Compound	Symmetry	Functional	Result
HgCdSe2	I-42d	r2SCAN+rVV10	mean Bader basin volume (Hg) 27.2 Å³; mean Bader basin volume (Cd) 22.3 Å³; mean Bader basin volume (Se) 32.6 Å³
Cs2PbCl2F2	I4/mmm	r2SCAN+rVV10	energy above hull 29 meV/atom; cohesive energy 3.71 eV/atom; density 4.77 g/cm³; formation energy with spin-orbit coupling -2.371 eV/atom
NaBe2AsH2	P2_1/m	r2SCAN meta-GGA	electron effective mass 0.76 electron masses
MnIn2F6	P-1	r2SCAN+U	elastic constant (C44) 21.4 GPa; elastic constant (C55) 32.8 GPa; elastic constant (C66) 41.6 GPa; elastic constant (C14) -0.5 GPa; elastic constant (C15) -5.9 GPa; elastic constant (C16) -2.7 GPa
Sr3La2Co4FeO15	P1	r2SCAN+U	electrons per atom (filled shells, Fe 3d) 5.6; band centre from the Fermi level (filled shells, Fe 3d) -6.13 eV; electrons per atom (filled shells, O 2p) 5.0; band centre from the Fermi level (filled shells, O 2p) -2.86 eV
LaAu2InGe	P4/nmm	r2SCAN meta-GGA	states at Fermi level with spin-orbit coupling 0.34 per eV per atom
H (hydrogen)	Pa-3	r2SCAN+rVV10	mean Bader basin volume (H) 11.0 Å³
LiPtCd2	Fm-3m	r2SCAN meta-GGA	interband ε2 (0.5 eV) 37; interband ε2 (0.75 eV) 29; interband ε2 (1 eV) 21; interband ε2 (1.25 eV) 21; interband ε2 (1.5 eV) 11; interband ε2 (2 eV) 4.7
ZnGa3Al2	P-1	r2SCAN meta-GGA	nearest neighbours (Ga–Al) 2.71 Å; nearest neighbours (Zn–Ga) 2.71 Å
Nb2PtSe2S4	C2/m	r2SCAN+rVV10	elastic constant (C11) 42.2 GPa; elastic constant (C12) 11.9 GPa; elastic constant (C13) 16.6 GPa; elastic constant (C22) 170 GPa; elastic constant (C23) 31.0 GPa; elastic constant (C33) 167 GPa
Am3SbO7	P-1	r2SCAN meta-GGA	magnetic moment 1.64 μB per atom
HfCo2P2	I4/mmm	r2SCAN meta-GGA	permittivity at 633 nm (ε1) 1.3; permittivity at 633 nm (ε2) 21
La3Pt4Sb4	Immm	r2SCAN meta-GGA	nearest neighbours (Pt–Sb) 2.56 Å; nearest neighbours (La–Pt) 3.25 Å
In2GaF8	C2/m	r2SCAN meta-GGA	electrons per atom (filled shells, Ga 4p) 0.6; band centre from the Fermi level (filled shells, Ga 4p) -8.49 eV; electrons per atom (filled shells, F 2p) 5.5; band centre from the Fermi level (filled shells, F 2p) -7.13 eV
Ru6AlSi5	Immm	r2SCAN meta-GGA	mean interband ε2 from 800 to 2500 nm 5.4
RbRu2O8	R-3m	r2SCAN meta-GGA	Curie temperature 85 K; mean field temperature 110 K; Curie Weiss temperature 110 K; magnon bandwidth 179 meV